HSE06 on r2SCAN geometries run on MgZnO2 (Pmc21) with Ga replacing 12.5% of the Zn atoms, i.e. 2.6×10²¹ Ga atoms per cm³, non-SOC calculation, ordered alloy host at its undoped r2SCAN lattice constants, periodic neutral impurity array (remark: this method missed its lab check) finished: calculated change in the band gap on doping (between the host-like band edges) = -0.334 eV
TASK on r2SCAN geometries run on heavily doped GaAs (F-43m) with 3.12% substitution of As by Cl ([Cl] = 6.9×10²⁰ cm⁻³), periodically repeated neutral impurities of C2v symmetry, r2SCAN lattice of the pure host, spin-orbit coupling not included (remark: not checked against measurements; other states lie between the host-like edges) finished: calculated change in the band gap on doping (between the host-like band edges) = 0.088 eV
LAK on r2SCAN geometries run on InGaZnO4 (R3m) with W on 6.25% of the Zn sites (7.7×10²⁰ cm⁻³), crystal with Ga and Zn in separate layers, periodic array of neutral dopants, at the undoped r2SCAN lattice, site symmetry 3m, no spin-orbit coupling (remark: the same calculation in HSE06 missed its lab check) finished: calculated change in the band gap on doping (between the host-like band edges) = 0.046 eV
HSE06 on r2SCAN geometries run on GaAs (F-43m) with Ca on 6.25% of the Ga sites (1.4×10²¹ cm⁻³), periodic array of neutral dopants, at the undoped r2SCAN lattice, no spin-orbit coupling (remark: this method missed its lab check) finished: calculated change in the band gap on doping (between the host-like band edges) = 0.046 eV
LAK on r2SCAN geometries run on heavily doped GaAs (F-43m) with 3.12% substitution of Ga by Hf ([Hf] = 6.9×10²⁰ cm⁻³), non-SOC calculation, ordered array of neutral impurities, host at its undoped r2SCAN lattice constants (remark: the same calculation in HSE06 missed its lab check) finished: calculated change in the band gap on doping (between the host-like band edges) = 0.130 eV
HSE06 on r2SCAN geometries run on α-Ga2O3 (R-3c) with Zr on 6.25% of the Ga sites (2.6×10²¹ cm⁻³), periodic array of neutral dopants, at the undoped r2SCAN lattice, no spin-orbit coupling (remark: this method missed its lab check) finished: calculated change in the band gap on doping (between the host-like band edges) = 0.061 eV
LAK on r2SCAN geometries run on R3m-structured InGaZnO4 with 7.7×10²⁰ B atoms per cubic centimeter in place of 6.25% of its Zn atoms, Ga and Zn on separate crystal planes, periodically arranged neutral dopants, cell fixed to the undoped r2SCAN one, site point group m, spin-orbit interaction omitted (remark: the same calculation in HSE06 missed its lab check; another form is close in energy, and other methods may prefer it) finished: calculated change in the band gap on doping (between the host-like band edges) = -0.014 eV
DFT (r2SCAN) run on InP (F-43m) with Ga on 6.25% of the In sites (1.2×10²¹ cm⁻³), periodic array of neutral dopants, at the undoped r2SCAN+rVV10 lattice, no spin-orbit coupling (remark: the same calculation in HSE06 missed its lab check) finished: calculated change in the band gap on doping (between the host-like band edges) = -0.040 eV
HSE06 on r2SCAN+rVV10 geometries run on 2H-MoS2 (P63/mmc) with Nb on 3.12% of the Mo sites (5.8×10²⁰ cm⁻³), bulk layered crystal, periodic array of neutral dopants, at the undoped r2SCAN+rVV10 lattice, no spin-orbit coupling (remark: this method missed its lab check) finished: calculated change in the band gap on doping (between the host-like band edges) = -0.089 eV
DFT (r2SCAN) run on α-Ga2O3 (R-3c) with Ce on 6.25% of the Ga sites (2.6×10²¹ cm⁻³), periodic array of neutral dopants, at the undoped r2SCAN lattice, no spin-orbit coupling (remark: the same calculation in HSE06 missed its lab check; dopant states pin the Fermi level, so the carrier count is an estimate) finished: calculated change in the band gap on doping (between the host-like band edges) = 0.314 eV
TASK on r2SCAN geometries run on heavily doped ZnTe (F-43m) with 3.12% substitution of Te by N ([N] = 5.6×10²⁰ cm⁻³), periodically repeated neutral impurity, at the pure host's r2SCAN+rVV10 lattice constants, SOC not included (remark: the same calculation in HSE06 missed its lab check) finished: calculated change in the band gap on doping (between the host-like band edges) = -0.548 eV
DFT (r2SCAN) run on ZnS in the cubic F-43m structure with 6.25% of the S atoms replaced by I (1.6×10²¹ cm⁻³), non-SOC calculation, ordered array of neutral impurities, host at its undoped r2SCAN lattice constants (remark: the same calculation in HSE06 missed its lab check) finished: calculated change in the band gap on doping (between the host-like band edges) = -0.117 eV